DFT results

Formula  Symmetry  System  Theory  Remark  Result
an As vacancy with added N near the interface of Al2O3 on Ga-terminated GaAs(001)  -  1.7 Å into the GaAs from interface 1, the upper cation-terminated (001) face of GaAs against Al2O3  r²SCAN  one site in one model; one charge is only metastable; the same calculation in HSE06 missed its lab check  transition level above valence band of GaAs (0/-1) 0.94 eV
ordered In0.25Al0.75P  P-43m  vanadium on the aluminum site, ordered alloy  r2SCAN with HSE06 band edges  this method missed its lab check on levels  zero phonon line (electron capture at charge +1) 1.91 eV; relaxation energy (electron capture at charge +1) 0.18 eV; mean phonon energy (electron capture at charge +1) 40 meV; lower bound on the Huang Rhys factor (electron capture at charge +1) 4.4; classical barrier to nonradiative capture (electron capture at charge +1) 4.28 eV; emission width at 300 K (electron capture at charge +1) 0.25 eV
CH4 adsorbed on α-cristobalite SiO2(101) with 4.9 OCH3 per nm²  -  associative (non-dissociative) adsorption at 0.61 nm⁻²  r2SCAN+rVV10  -  net Bader charge on the adsorbate 0.00 e; vacuum level shift on adsorption 0.03 eV
θ-Al2O3  -  vacancy-assisted diffusion of substitutional hafnium on aluminum sites, path: the lowest for long-range travel along one line, charge -2  r²SCAN  a rival form or path lies close; not checked against measurements  lowest principal value of the saddle's elastic dipole less the ground state's orientation average (positive if it expands the crystal) -5.0 eV; middle principal value of the saddle's elastic dipole less the ground state's orientation average (positive if it expands the crystal) 1.0 eV; highest principal value of the saddle's elastic dipole less the ground state's orientation average (positive if it expands the crystal) 4.5 eV
the reaction Rh(cod)Cp(g) + 23/2 O3(g) → Rh(s) + 13 CO2(g) + 17/2 H2O(g)  -  cod: 1,5-cyclooctadiene  ωB97M-V with measured sublimation enthalpies  this method missed its lab check  reaction enthalpy at 298 K -96.96 eV
amorphous In-Ga-Zn-O (In:Ga:Zn = 3:1:1)  -  O atom (bonded to 4 In; 3.55 Å from the defect) at an O vacancy holding one H (charge -1; as H on metal; the missing O was bonded to 2 In and 1 Ga; nearest metals In at 2.0 Å, Ga at 2.2 Å, In at 2.3 Å, In at 3.4 Å and Ga at 3.6 Å)  LAK on r2SCAN geometries  such values missed their lab check; a learned potential made the glass; metals trap two of the electrons, and in HSE06 such forms are almost never as stable as charge +1  quadrupole coupling C_Q of ¹⁷O 2.87 MHz
bare Si(100)-p(2×2) surface with asymmetric dimers  -  one impact of a neutral 50 eV Ne atom, perpendicular impact on a slab at 0 K, lateral offsets of 1.79 Å from an uppermost Si and 0.84 Å from Si lying 1.4 Å below the top, depth positive below the highest host atom  r2SCAN molecular dynamics  one trajectory, not a mean  distance from the projectile to its nearest atom (at 17.9 fs) 1.22 Å; distance from the projectile to its nearest atom (at 19.4 fs) 1.26 Å; distance from the projectile to its nearest atom (at 47.3 fs) 1.84 Å; distance from the projectile to its nearest atom (at 101.3 fs) 1.92 Å; distance from the projectile to its nearest atom (at 299.3 fs) 2.50 Å; distance from the projectile to its nearest atom (at 542.3 fs) 2.74 Å
reaction Ru(PhEt)(chd)* → Ru(chd)* + PhEt* on Ru(10-15) precovered with 11.8 H per nm²  -  1.69 nm² cell, PhEt: ethylbenzene, chd: 1,3-cyclohexadiene  RPBE//rev-vdW-DF2  the barrier may be too high, as the path starts above the reactants' lowest state; the clean surface's value is doubtful  energy of the transition state less that on the clean surface, both relative to the gas 2.37 eV
the reaction Si(CH3)2* → SiCH3* + CH3* on Al/Cu-terminated η2-CuAl(001) (axes b < c < a)  -  -  rev-vdW-DF2  -  Si-C distance in the transition state (breaking bond) 2.41 Å; magnitude of the transition state's imaginary frequency (rigid slab) 214 cm-1; net Bader charge on the adsorbate in the transition state -1.07 e; zero-point correction to the forward barrier -0.04 eV
ordered Hf0.5Zr0.5O2  Pc  Al_Hf-F_O pair, polar orthorhombic phase, Hf and Zr in alternate (001) planes, charge +1, spin 1/2, on the O site with 2 Hf and 1 Zr at a mean 2.11 Å, about C1 symmetry, nucleus: F with 1 Hf at 2.08 Å and 1 Zr at 2.21 Å, part of the defect, 2.61 Å from the atom with the most spin  r2SCAN on HSE06 geometries  a lower, rearranged state exists  net spin on the atom (in its Voronoi cell) 0.005 electrons
the reaction cyclo[CH2CH2CH2CHCH]* → cyclo[CH2CH2CHCHCH]* + H* on Ir(100)  -  -  r2SCAN+rVV10//rev-vdW-DF2  not checked against measurements  reaction energy (each species adsorbed separately) -0.61 eV
SiHCl3* → SiHCl2* + Cl* on Co/Si-terminated CoSi(100) with 1.3 iPr-amd per nm²  -  1.56 nm² cell, iPr-amd: N,N'-diisopropylacetamidinate  rev-vdW-DF2  the saddle is mainly another motion than the bond's breaking  Si-Cl distance in the transition state (breaking bond) 2.16 Å; magnitude of the transition state's imaginary frequency (rigid slab) 112 cm-1; net Bader charge on the adsorbate in the transition state -0.26 e; zero-point correction to the forward barrier -0.07 eV
alpha-GaN  -  Ag_Ga, charge -1, spin 1/2, about C3v symmetry, nucleus: Ga with 4 N at 1.95 to 1.96 Å, 7.3 Å from the atom with the most spin  r2SCAN on HSE06 geometries  -  quadrupole coupling eQVzz/h of ⁶⁹Ga -0.38 MHz; net spin on the atom (in its Voronoi cell) 0.002 electrons
product complex of the gas-phase protolysis Rh(CH2CHCHCH2)Cp + HCl → Rh(CH2CHCHCH2)Cl + CpH  -  S = 0  r2SCAN-D4//ωB97X-D3(BJ)  not checked against measurements  enthalpy at 298 K relative to the separated reactants -23.2 kJ/mol
amorphous In-Ga-Zn-O (In:Ga:Zn = 2:3:1)  -  O atom (bonded to 1 In, 1 Ga and 1 Zn; 2.01 Å from the defect) at an O vacancy (charge +2; the missing O was bonded to 3 In; nearest metals In at 2.2 Å, In at 2.4 Å, In at 2.7 Å, Ga at 2.8 Å and Zn at 3.3 Å)  HSE06 on r2SCAN geometries  such values missed their lab check; a learned potential made the glass; the sign means little, as η is near 1  quadrupole coupling C_Q of ¹⁷O 3.68 MHz
Ni-site Co at the (111) twin boundary in NiSi (MnP structure type)  -  solute at the most compressed Ni site of the GB, 1 atom per 1.14 nm²  r²SCAN  not checked against measurements  segregation energy from a substitutional site in bulk NiSi (negative if bound) 0.05 eV